{"formula": "the gas-phase abstraction Co(EtCp)2 + H → Co(cyclo[C(CHCH3)CHCHCHCH])(EtCp) + H2", "xc": "r²SCAN-D4//ωB97X-D3(BJ)", "remark": "the same calculation in ωB97M-V missed its lab check on transition metals' reaction enthalpies", "enthalpy change of the reaction at 298 K [kJ mol⁻¹]": -78.7}
{"formula": "Pd segregant at the Σ11 (332)[1-10] STGB in fcc Cu", "case": "one segregated atom for every 1.20 nm² of boundary", "xc": "r2SCAN", "remark": "this method missed its lab check", "segregation energy at the preferred site with respect to the substitutional position in bulk Cu (negative = exothermic) [eV]": -0.26}
{"formula": "zincblende GaSb", "sg": "F-43m", "case": "aluminum interstitial defect (Al_i), defect charge +1, concentration 1e20 cm⁻³, carrier-phonon scattering not included", "xc": "r²SCAN + T-matrix and Boltzmann transport", "remark": "this method missed its lab check on dopants that give free carriers; the defect's scattering is probably a little low", "phonon thermal conductivity at 200 K [W/(m K)]": 28.6, "phonon thermal conductivity at 400 K [W/(m K)]": 16.2, "phonon thermal conductivity at 600 K [W/(m K)]": 11.2}
{"formula": "monoclinic HfO2", "case": "tantalum at the hafnium position next to tin at the hafnium position (Ta_Hf–Sn_Hf), charge 0, spin 1/2, about C1 symmetry, nucleus: Hf with 7 O at 2.05 to 2.24 Å, 3.96 Å from the atom with the most spin", "xc": "r²SCAN on HSE06 geometries", "remark": "hardly checked against measurements for such a metal; this charge is never the stable one; the isotropic part lacks core polarization", "isotropic hyperfine coupling constant of ¹⁷⁷Hf [MHz]": 6.59, "¹⁷⁷Hf anisotropic hyperfine parameter b (A∥ = a + 2b) [MHz]": 0.66}
{"formula": "amorphous oxide of Ga and Zn in the atomic ratio 1:1", "case": "36 Ga atoms, pristine, quenched model 4", "xc": "HSE06 on r²SCAN geometries", "remark": "such values missed their lab check; a learned potential made the glass", "⁷¹Ga C_Q magnitude averaged over all sites [MHz]": 16.5, "average absolute nuclear quadrupole coupling constant (C_Q) of ⁷¹Ga for the 28 sites with 4-fold oxygen coordination [MHz]": 16.9, "average absolute nuclear quadrupole coupling constant (C_Q) of ⁷¹Ga for the 8 sites with 5-fold oxygen coordination [MHz]": 15.0}
{"formula": "amorphous SiO2 with 4.1 OH per nm²", "case": "band of the bend of OH bonded to Si (mixed with the motion of the slab's own bonds; the lower in wavenumber of 2 such; one mode per cell) at the reacting site before the step O-H* + SiH2I2 → O-SiH2I* + HI, 1.5 nm² cell", "xc": "r²SCAN+rVV10", "remark": "one small patch, and a learned potential made the glass; less sure, as it couples to atoms that were held", "portion of the band attributable to the stated motion [%]": 70}
{"formula": "diamond-cubic Ge", "case": "platinum on a lattice site (Pt_Ge), at the measured lattice, charge +1, spin 1/2, about C3v symmetry, nucleus: Ge with 4 Ge at 2.45 Å, 8.05 Å from the atom with the most spin, mean of 3 alike", "xc": "r²SCAN on HSE06 geometries", "remark": "sensitive to the k-mesh; rough, as it's sensitive to the k-mesh; the isotropic part lacks core polarization", "⁷³Ge Fermi contact hyperfine interaction [MHz]": -7.72, "anisotropic ⁷³Ge hyperfine coupling constant b (A∥ = a + 2b) [MHz]": -0.32}
{"formula": "an O vacancy with added 2 H near the interface of orthorhombic Hf0.5Zr0.5O2(100) on amorphous SiO2", "case": "1.8 Å into the orthorhombic Hf0.5Zr0.5O2 from interface 1", "xc": "r2SCAN", "remark": "one site in one model; a metastable level in HSE06; the same calculation in HSE06 missed its lab check", "trap energy above the o-Hf0.5Zr0.5O2 valence band maximum, +1/0 transition [eV]": 1.00}
{"formula": "Te diffusion along the coincident-site Rh(111)/Al2O3(0001) heterointerface (Al-terminated α-Al2O3)", "case": "surface cell ratio 3:1, misorientation 30°, ε1 = -2.2% and ε2 = -2.2% in Al2O3", "xc": "r2SCAN", "remark": "this method missed its lab check; an idealized interface; the cell's two interfaces act on each other across the thin layer", "activation energy for migration of the Te–vacancy pair on Rh sites along [-101] [eV]": 1.95, "activation energy for migration of the Te–vacancy pair on Rh sites along [1-21] [eV]": 1.95}
{"formula": "the reaction MoH2Cp2* → MoH2(Cp)* + (Cp)* on Mo(321) precovered with 10.8 H per nm²", "case": "1.67 nm² cell", "xc": "harmonic transition-state theory on optB88-vdW//rev-vdW-DF2", "remark": "the same calculation in rev-vdW-DF2 missed its lab check on clean surfaces' barriers; an adsorbate's ring lies on the surface, and has nearly left its metal; may be too fast, as any rise to the separated fragments isn't counted", "base-10 logarithm of the forward reaction rate constant in s⁻¹ at 200 °C": 12.6, "base-10 logarithm of the forward reaction rate constant in s⁻¹ at 300 °C": 12.6, "base-10 logarithm of the forward reaction rate constant in s⁻¹ at 400 °C": 12.6}
{"formula": "decomposition of surface-bound BH2OC(CH3)(CHC(CH3)(O)) to adsorbed acetylacetonate and adsorbed BH2 on ruthenium (10-11)", "case": "acac: acetylacetonate", "xc": "rev-vdW-DF2", "remark": "this method missed its lab check; a lower, chelated state may have been missed", "Ea from the adsorbed reactant [eV]": 0.78}
{"formula": "bare non-crystalline Al2O3", "case": "Cl atom (bonded to Al of the surface) of reacted ZrCl4 (split into Cl3Zr (on Al and O) and Cl (on Al)), coverage = 0.90/nm2", "xc": "r²SCAN on r²SCAN+rVV10 geometries", "remark": "one small patch, and a learned potential made the glass; other products may be lower", "Bader charge on Cl in the ground state [e]": -0.81, "q_Bader(Cl) with the core hole (hole charge included) [e]": -0.01, "core-hole-induced increase in the adsorbate's Bader electron count (overestimates CT)": 0.13}
{"formula": "an As dangling bond (backed by three Ga) near the interface of HfO2 on GaAs(110)", "case": "1.3 Å into the GaAs from interface 1, the upper (110) face of GaAs against HfO2, total charge 0, reaction: As• + HF → As-F + H", "xc": "r2SCAN", "remark": "one path at one site in one model; the released atom ends up bonded, not free; an end point may not be fully relaxed; may include a change elsewhere in the stack; more than one step, with one saddle converged; not checked against measurements", "energy of the transition state relative to the neutral passivated site alone and a free H atom [eV]": -0.19}
{"formula": "BN", "sg": "F-43m", "case": "silicon at the boron position next to oxygen at the nitrogen position (Si_B–O_N), +1 charge state, S = 1/2, symmetry close to Cs", "xc": "HSE06", "remark": "this charge is never the stable one", "spin population summed over all B atoms [electrons]": 0.55, "spin population summed over all N atoms [electrons]": 0.16, "spin population summed over all O atoms [electrons]": 0.12, "spin population summed over all Si atoms [electrons]": 0.16}
{"formula": "near-interface V_P at the Al2O3/InP(001) interface, In-terminated", "case": "4.9 Å into the InP from interface 2, the lower cation-terminated (001) face of InP against Al2O3, at a site bonded to 4 In", "xc": "HSE06", "remark": "one site in one model; this method missed its lab check", "E(+3/+1) − EV, with EV of InP [eV]": 0.30, "trap level (+3/+1) below EC of InP [eV]": 1.02, "+3/+1 trap level above the valence band edge of amorphous Al2O3 [eV]": 1.57, "CTL (+3/+1) depth below the a-Al2O3 CBM [eV]": 3.87, "E(+1/-1) − EV, with EV of InP [eV]": 1.05, "trap level (+1/-1) below EC of InP [eV]": 0.27}
{"formula": "Mg,W co-doped antipolar orthorhombic Pbca Hf0.5Zr0.5O2 with 6.25% Mg and 6.25% W on the cation sites", "case": "zero pressure, one Hf14Zr14Mg2W2O64 SQS", "xc": "PBEsol", "remark": "not checked against measurements", "minimum pseudocubic lattice parameter [Å]": 4.988, "intermediate pseudocubic lattice constant [Å]": 5.048, "length of the longest pseudocubic cell edge [Å]": 5.212}
{"formula": "Si2Ti", "sg": "Fddd", "case": "iridium interstitial defect (Ir_i)", "xc": "optB86b-vdW on r²SCAN geometries", "remark": "not checked against measurements", "E_sol(Ir) vs. bulk Ir [eV]": 1.69}
{"formula": "amorphous In2O3 (a-In2O3)", "case": "O atom (bonded to 4 In at 2.12 to 2.45 Å), pristine, quenched model 5", "xc": "HSE06 on r²SCAN geometries", "remark": "such values missed their lab check; a learned potential made the glass", "NQCC C_Q for ¹⁷O [MHz]": -3.23}
{"formula": "amorphous GeSe", "case": "reaction Ge-Ge + H2 → Ge-H + H-Ge of one molecule with one Ge-Ge bond, at one 2.7 Å bond picked for a low transition state, with the attacked Ge bonded to 3 Se and 1 Ge, and the leaving Ge to 2 Se and 2 Ge at angles of 101°, 113° and 127° to the bond", "xc": "transition-state theory on r²SCAN+rVV10", "remark": "not checked against measurements; a learned potential made the glass; other bonds change too; no tunnelling or back reaction", "log₁₀ A (pre-exponential factor A in s⁻¹, with zero-point correction, 900 °C)": 13.4}
{"formula": "thermal ALD of NiSi on Ni/Si-terminated NiSi(010) (axes b < a < c) from Ni(acac)2, then SiCl4, then H2", "case": "doses: 10 Pa for 2 s then 100 Pa for 10 s then 100 Pa for 10 s, with 5 s purges, acac: acetylacetonate", "xc": "a mean-field microkinetic model on RPBE//rev-vdW-DF2 (worse than guessing on published processes)", "remark": "this model missed its lab check; may include a sideways shift of the top layer, which this method favours; the precursor already loosens a ligand as it lands; the model has no sink for the precursor's carbon, so any that stays limits growth; saturation is unsure, as dense layers rebuild the surface; no growth of NiSi, with solid SiO2 favoured; that may be false, as this functional puts deposition too far uphill", "net growth per cycle (GPC) of Ni at 100 °C [atoms/nm²]": 0.0072, "net growth per cycle (GPC) of Si at 100 °C [atoms/nm²]": 0.00, "net growth per cycle (GPC) of Ni at 200 °C [atoms/nm²]": 0.00, "net growth per cycle (GPC) of Si at 200 °C [atoms/nm²]": 0.00, "net growth per cycle (GPC) of Ni at 300 °C [atoms/nm²]": 0.00, "net growth per cycle (GPC) of Si at 300 °C [atoms/nm²]": 0.00}
{"formula": "bare Si(001) slab with the (2×1) reconstruction", "case": "band of the umbrella of CH3 bonded to Si (one mode per cell) at the reacting site after the step SiH3CH3(g) → SiH2CH3* + H* (at neighbouring atoms of two dimers in one row (bare Ge and bare Ge)), lateral cell size 2.4 nm²", "xc": "r²SCAN+rVV10", "remark": "not checked against measurements; the product may have lower forms", "IR intensity per cell from the dynamic dipole normal to the surface [km/mol]": 2.1}
{"formula": "shorted FeCAP made of (001)-oriented Pca21 HfO2 and W(110) electrodes", "case": "8 cation planes thick, bcc W strained to fit the film, abrupt single-domain model, polarization counted from cubic fluorite, with 1/2 N added for each outermost cation at its top interface, polarized away from the top interface", "xc": "LDA on r²SCAN+rVV10 geometries", "remark": "not checked against measurements; includes any change in the interface's reconstruction", "energy of the N-enriched interface relative to the stoichiometric one (N2 reservoir at 0 K, no corrections) [eV per N added]": -2.51}
{"formula": "aqueous cleavage of the Ge-Ge bond of Ge(GeH3)2(OH)-GeH3 (a cluster model of germanium) by F⁻ with NH4⁺", "case": "1 M pre-complexed etchant, +3 explicit H2O, direct reaction, no adduct formed", "xc": "B3LYP-D4/C-PCM", "remark": "this method missed its lab check; ωB97M-V's barriers for Ge and SiGe are far above those from measured etch rates", "Gibbs free energy at 25 °C of the upper point relative to the lower point (points taken from the ωB97M-V barrier) [kJ mol⁻¹]": 131.9}
{"formula": "SiClF2 on Si-terminated HfSi(210) (b < c < a setting)", "xc": "RPBE//rev-vdW-DF2", "remark": "the same calculation in rev-vdW-DF2 missed its lab check", "ΔE_form (ref. HF(g), SiH4(g), HCl(g), H2(g)) [eV]": -3.55}
{"formula": "non-crystalline MgSiO3", "case": "reaction Mg-O + NH3 → Mg-NH2 + H-O of one molecule with one Mg-O bond, at one 1.88 Å Mg–O bond chosen for a low-energy product, with the attacked Mg bonded to 4 O and the leaving O bonded to 1 Si and 2 Mg at 118° and 119° to the bond", "xc": "r²SCAN+rVV10", "remark": "a learned potential made the glass; other bonds change too", "ZPVE contribution to the reactant-complex energy (w.r.t. the infinitely separated molecule and glass) [eV]": 0.12}
{"formula": "fcc Ni", "case": "antimony on a lattice site (Sb_Ni)", "xc": "RPBE", "remark": "this method missed its lab check", "change in defect formation energy at -1.5% volumetric strain under hydrostatic deformation [meV]": 152, "change in defect formation energy at +1.5% volumetric strain under hydrostatic deformation [meV]": -145, "E_f(ε) − E_f(0) for biaxial strain ε = -2% in the (111) plane [meV]": 296, "E_f(ε) − E_f(0) for biaxial strain ε = +2% in the (111) plane [meV]": -269, "formation energy change ΔE_form (uniaxial stress ∥ [100], -1% strain) [meV]": 29, "formation energy change ΔE_form (uniaxial stress ∥ [100], +1% strain) [meV]": -28}
{"formula": "Pca2₁ Hf0.5Zr0.5O2 with 12.5% Ga on cation sites, compensated by vacancies on 3.12% of O sites", "case": "(001)-oriented film at 0% biaxial strain, single Hf14Zr14Ga4O62 special quasirandom structure, lowest unconstrained polarization-switching path found for 32 formula units", "xc": "r²SCAN+rVV10", "transition-state volume per cation [Å3]": 33.24, "theoretical electronic band gap (at the transition state) [eV]": 4.17}
{"formula": "reactant complex of the gas-phase abstraction Ni(tmeda)Cl2 + NH2 → Ni(CH3N(CH3)CH2CHN(CH3)CH3)Cl2 + NH3", "case": "doublet; tmeda: tetramethylethylenediamine", "xc": "ωB97X-D3(BJ)", "remark": "spin-contaminated", "molar entropy at 298 K and 1 bar referenced to the isolated reactants [J/(mol K)]": -161.6, "additional inter-reactant Ni–N bond distance [Å]": 2.02, "order of the additional nickel-nitrogen bond between the two reacting species from Mayer analysis": 0.52, "additional inter-reactant Cl–N bond distance [Å]": 2.60, "order of the additional chlorine-nitrogen bond between the two reacting species from Mayer analysis": 0.23, "q_Hirshfeld (first reactant fragment) [e]": -0.02}
{"formula": "amorphous oxide of In and Ga in the atomic ratio 1:2", "case": "Ga atom (bonded to 5 O; 2.54 Å from the defect) at an O vacancy (charge +2; the missing O was bonded to 2 In and 1 Ga; nearest metals Ga at 2.2 Å, In at 2.5 Å, Ga at 2.5 Å, In at 2.9 Å and In at 3.5 Å)", "xc": "LAK on r²SCAN geometries", "remark": "such values missed their lab check; a learned potential made the glass", "nuclear quadrupole coupling constant C_Q of ⁷¹Ga [MHz]": -21.0}
{"formula": "amorphous multicomponent oxide with In, Ga and Zn cations in a mole ratio of 2:1:3", "case": "O atom (bonded to 4 In; 2.72 Å from the defect) at interstitial H (charge -1; as a hydroxyl; nearest metals Zn at 2.2 Å, In at 2.4 Å, In at 2.6 Å, Zn at 2.7 Å and Zn at 2.8 Å)", "xc": "LAK on r²SCAN geometries", "remark": "such values missed their lab check; a learned potential made the glass; it may ionize in a larger cell; metals trap two of the electrons, and in HSE06 such forms are almost never as stable as charge +1", "NQCC C_Q for ¹⁷O [MHz]": -1.05}
{"formula": "ferroelectric LiTaO3", "sg": "R3c", "case": "Rh on Ta's site", "xc": "DD-RSH-CAM", "distance between Rh and its nearest neighbor O in the -4 charge state [Å]": 2.21, "off-center distance of the Rh dopant, charge state -4 [Å]": 0.02}
{"formula": "Ge–O cleavage reaction GeF3–OSi(OH)3 + HF + H3O⁺ in water (germanium silicate cluster model)", "case": "3 extra explicit H2O, [preassociated etchant] = 1 M, associative mechanism", "xc": "ωB97M-V/C-PCM//B3LYP-D4", "remark": "this method missed its lab check; the change with temperature is unreliable", "log10 of the reaction rate per bond in 1/s from the Eyring equation at 80 °C with the preassociated etchant complex at 1 M": 6.5}